DFT results

HfO2/SiO2 on Si0.75Ge0.25(001) strained to Si, Si dangling bond (backed by one Ge, one O and one Si) with added OH (charge 0; 0.2 Å into the amorphous SiO2 from the Si0.75Ge0.25/SiO2 interface at the channel's upper face; nearest its centre are O at 0.5 Å, H at 1.0 Å and Si at 1.3 Å) in a stack / PBEsol on HSE06 geometries (remark: atoms' shifts narrowly missed their lab check; one small model of the interface; the alloy is an ordered stand-in) / initial-state Si 2p binding-energy shift caused by the defect (one atom 3.2 Å from the defect's centre) 0.06 eV / initial-state O 1s binding-energy shift caused by the defect (one atom 3.3 Å from the defect's centre) 0.10 eV / initial-state Si 2p binding-energy shift caused by the defect (one atom 3.5 Å from the defect's centre) -0.02 eV / initial-state O 1s binding-energy shift caused by the defect (one atom 3.5 Å from the defect's centre) -0.05 eV / initial-state O 1s binding-energy shift caused by the defect (one atom 3.6 Å from the defect's centre) -0.06 eV / initial-state Si 2p binding-energy shift caused by the defect (one atom 3.6 Å from the defect's centre) 0.11 eV
SiO2 on Si(110), Si vacancy (charge -1; spin moment 1 μB; 8.6 Å into the Si from the interface; nearest its centre are Si at 1.9 Å, Si at 2.0 Å and Si at 2.1 Å) in a stack / PBEsol on HSE06 geometries (remark: atoms' shifts narrowly missed their lab check; one small model of the interface) / initial-state Si 2p binding-energy shift caused by the defect (one atom 1.9 Å from the defect's centre) 0.24 eV / initial-state Si 2p binding-energy shift caused by the defect (one atom 2.0 Å from the defect's centre) 0.22 eV / initial-state Si 2p binding-energy shift caused by the defect (one atom 2.1 Å from the defect's centre, the lower in value of 2 sorts there) -0.42 eV / initial-state Si 2p binding-energy shift caused by the defect (one atom 2.1 Å from the defect's centre, the higher in value of 2 sorts there) -0.32 eV / initial-state Si 2p binding-energy shift caused by the defect (mean over 2 atoms 3.5 Å from the defect's centre) 0.04 eV / initial-state Si 2p binding-energy shift caused by the defect (mean over 2 atoms 3.7 Å from the defect's centre) -0.23 eV